Computed values

Task: estimate the r2SCAN with HSE06 band edges result for Zr_{i} in Ba2O16Zr7 (R-3, no. 148) (in the growth that favours it most) (remark: further charges may be stable).
Answer: defect formation energy at the valence band maximum (q = +1) 0.20 eV

Q: What does r2SCAN shifted to the HSE06 gap+SOC give for BiLaOTe2 (P4/nmm, no. 129)?
A: The absorption coefficient at 589 nm from direct transitions is 45 per μm.

Q: What does r2SCAN+rVV10 with HSE06 band edges give for monolayer BiOBr contacted by Sb(01-12) (remark: this method failed a lab check: a barrier's change between two contacts, against spectra)?
A: The electron Schottky barrier is -0.383 eV.

Q: What does r2SCAN+SOC give for GeHfTe (P4/nmm, no. 129) (remark: The undoped crystal's own electrons and holes change the coefficient by 10 μV/K or more up to 10²¹ per cm³ at 300 K, up to 10²¹ at 600 K and up to 10²¹ at 900 K, and the second set's often at heavier doping and lower temperature too. Those values, of which some even have their sign reversed, hang on the overlap, and on giving electrons and holes the same relaxation time. r2SCAN can close a real gap. HSE06 gives these bands no gap)?
A: The thermoelectric power of the undoped crystal at room temperature is -3 uV/K.

Q: What does DFT (r2SCAN) give for CrHf2Pd (P4/mmm, no. 123)?
A: The spin wave stiffness parameter D_sw is 903 meV Å² and the exchange stiffness is 5.7 pJ/m.

Q: What does DFT (r2SCAN) give for AuF6Pu (P-1, no. 2)?
A: The m_e* is 14.00 m_0.

Q: What does DFT (r2SCAN) give for Th2CH (P3m1)?
A: The E_hull is 16 meV atom⁻¹, the cohesion energy is 5.95 eV per atom, the total density of states (TDOS) at E_F is 0.40 per eV per atom, the band-structure Sommerfeld coefficient γ_band is 3.80 mJ/(mol K²), the crystallographic density D_x is 10.23 g/cm3 and the formation energy per atom including spin-orbit coupling is -0.503 eV per atom.

Task: estimate the r2SCAN+rVV10 with HSE06 band edges result for trigonal La2O2Se(01-11)/tetragonal PbBrF(001).
Answer: conduction-band edge of La2O2Se above that of PbBrF 1.38 eV

Q: What does r2SCAN with HSE06 band edges give for Hf vacancy in Hf3TiO8 (P-1) (site 2i at 0.22 0.29 0.48, in the growth that favours it most)?
A: The defect formation energy at the valence band maximum (q = +1) is 5.36 eV, the defect formation energy at the valence band maximum (q = 0) is 6.32 eV, the defect formation energy at the valence band maximum (q = -1) is 7.66 eV and the defect formation energy at the valence band maximum (q = -4) is 13.05 eV.

Q: What does HSE06+SOC give for p-type carriers in Al3C3Y (P63/mmc, no. 194)?
A: The Seebeck coefficient S at T = 900 K and doping concentration 1e+18 cm⁻³ is 23 uV/K.

Task: estimate the HSE06+SOC result for electrons in the conduction band of AlBCu2Se4 (I-4, no. 82).
Answer: Seebeck coefficient S at T = 600 K and doping concentration 1e+18 cm⁻³ -532 uV/K, Seebeck coefficient S at T = 600 K and doping concentration 1e+19 cm⁻³ -339 uV/K, Seebeck coefficient S at T = 600 K and doping concentration 1e+20 cm⁻³ -185 uV/K and Seebeck coefficient S at T = 600 K and doping concentration 1e+21 cm⁻³ -96 uV/K

Q: What does DFT (r2SCAN) give for neutral V_{Si} in LaNi2Si (R-3m, no. 166) (Si-rich) (remark: ends as Ni on Si's site, 4.6 Å from a vacancy of Ni)?
A: The variation of the total magnetic moment is 0.0 μ_B.

Q: What does r2SCAN shifted to the HSE06 gap give for sodium azide (R-3m, no. 166)?
A: The Abbe value is 31.

Task: estimate the r2SCAN with HSE06 band edges result for W_{Ta} in bismuth tantalate (Pnna, no. 52) (remark: further charges may be stable).
Answer: luminescence band width at room temperature for capture of a hole by the defect with charge 0 0.65 eV

Q: What does r2SCAN+SOC give for p-type carriers in Ag2O11Ta4 (R-3c, no. 167) (remark: The holes are so heavy that they may hop rather than move in bands, which the calculation assumes)?
A: The Seebeck coefficient S at room temperature and doping concentration 1e+21 cm⁻³ is 158 uV/K.

Q: What does r2SCAN+rVV10 with HSE06 band edges give for I-42d ZnGeAs2(100) on I-42d ZnSnAs2(100), fit 3 (remark: not checked against measurements)?
A: The valence-band edge of ZnGeAs2 above that of ZnSnAs2 is -0.01 eV and the conduction-band edge of ZnGeAs2 above that of ZnSnAs2 is 0.36 eV.

Task: estimate the HSE06+SOC result for B6Cr2Th (Immm, no. 71).
Answer: thermoelectric power of the undoped crystal at room temperature 4 uV/K, thermoelectric power of the undoped crystal at 600 K 10 uV/K and thermoelectric power of the undoped crystal at 900 K 13 uV/K

Q: What does r2SCAN+SOC give for MnMoNi14 (P4/mmm, no. 123)?
A: The orbital moment of Mn for c-axis magnetisation is 0.014 μ_B and the local orbital moment on Mn for spin quantisation along the a axis is 0.016 μ_B.

Q: What does r2SCAN+rVV10 give for BaAu4Sb4 (P42/n)?
A: The magnitude of e²qQ/h at the Au site is 332 MHz and the position of the highest-frequency peak in the gold NQR spectrum is 187 MHz.

Q: What does DFT (r2SCAN) give for NbTa8 (I4/mmm, no. 139)?
A: The lowest plasmon energy ħω_pl is 20.20 eV.

Task: estimate the DFT (r2SCAN) result for the 197Au Mössbauer spectrum of Sc4Rh2PdAu (R-3m).
Answer: Mössbauer quadrupole splitting of gold -0.02 mm/s

Q: What does r2SCAN+U shifted to the HSE06 gap give for F8NiPt2 (C2/m, no. 12)?
A: The Abbe value is 6.0.

Task: estimate the r2SCAN+SOC result for La2Ni9Sb (Cmmm, no. 65).
Answer: μ_orb of La (spins ∥ b) -0.004 μ_B and orbital moment of La for c-axis magnetisation -0.002 μ_B

Q: What does optB86b-vdW give for body-centered cubic rubidium?
A: The aggregate shear modulus is 0.979 GPa, the aggregate Young's modulus is 2.66 GPa, the ν_iso is 0.357, the elastic stiffness coefficient c11 is 3.5 GPa, the elastic stiffness coefficient c12 is 2.9 GPa and the elastic stiffness coefficient c13 is 2.9 GPa.
Experimentally, it has a shear modulus of 0.91 GPa (bcc, 298 K, annealed), a Young's modulus of 2.35 GPa (bcc, 298 K), a Poisson's ratio of 0.3 (bcc), a C11 of 2.96 GPa (single crystal, 298 K) and a C12 of 2.44 GPa (single crystal, 298 K).

Q: What does r2SCAN+rVV10 give for Br6Cs2HgNb (R-3m, no. 166)?
A: The principal component of the electric field gradient at the mercury site is -4.70 ×10²¹ V/m², the asymmetry parameter η of the Hg EFG tensor is 0.14, the magnitude of e²qQ/h at the Hg site is 44.0 MHz and the position of the highest-frequency peak in the mercury NQR spectrum is 22.1 MHz.

Task: estimate the r2SCAN+rVV10 result for Mg4MnTe5 (I-4, no. 82).
Answer: per-axis rms displacement of Mg atoms from equilibrium at 0 K 0.064 Å, per-axis rms displacement of Mn atoms from equilibrium at 0 K 0.053 Å and per-axis rms displacement of Te atoms from equilibrium at 0 K 0.044 Å

Task: estimate the DFT (r2SCAN) result for UIr2 (Fd-3m).
Answer: principal component of the electric field gradient at the iridium site -21.9 ×10²¹ V/m², asymmetry parameter η of the Ir EFG tensor 0.00, magnitude of e²qQ/h at the Ir site 431 MHz and position of the highest-frequency peak in the iridium NQR spectrum 216 MHz

Task: estimate the DFT (r2SCAN) result for La3InGe (Fmmm).
Answer: principal component of the electric field gradient at the indium site 4.55 ×10²¹ V/m², asymmetry parameter η of the In EFG tensor 0.02, magnitude of e²qQ/h at the In site 84.9 MHz, position of the highest-frequency peak in the indium NQR spectrum 14.2 MHz, principal component of the electric field gradient at the germanium site 8.91 ×10²¹ V/m² and asymmetry parameter η of the Ge EFG tensor 0.20

Q: What does G0W0 from r2SCAN, plus r2SCAN's shift by spin-orbit coupling give for I3KO13V2 (Ima2, no. 46) (on the r2SCAN structure)?
A: The calculated minimum direct band gap is 3.09 eV.

Task: estimate the r2SCAN+rVV10 with HSE06 band edges result for BiTeCl/MoTe2 bilayer (remark: unreliable, as it has next to no gap; this method failed a lab check: barrier for holes).
Answer: valence-band edge of MoTe2 above that of BiTeCl 2.035 eV

Task: estimate the r2SCAN+rVV10 result for Hg2I6KLi (R-3, no. 148).
Answer: asymmetry parameter η of the Hg EFG tensor 0.00, magnitude of e²qQ/h at the Hg site 487 MHz and position of the highest-frequency peak in the mercury NQR spectrum 243 MHz

Task: estimate the r2SCAN+SOC result for BaF6V2 (P-31m, no. 162).
Answer: magnetic anisotropy energy density 0.074 MJ/m³ and MAE 0.034 meV per magnetic atom